Calculated properties

| Compound | Case | Theory | Remark | Reaction energy for chemisorption from the gas, with reaction at the surface (negative = exothermic) [eV] |
|---|---|---|---|---|
| acetic acid adsorbed on Si0.5Ge0.5(100)-(2×1), with one H on each dimer atom | coverage 0.82 per nm², reacted: C2H5O2 (with H from the surface, on Si) | HSE06-D3//r2SCAN+rVV10 | not checked against measurements; one random arrangement of the alloy; other products may be lower | -1.13 |